Computed values

Compound	Symmetry	Functional	Volume [Å3/atom]
Mn2FeSbO6	R3	r2SCAN+U	11.4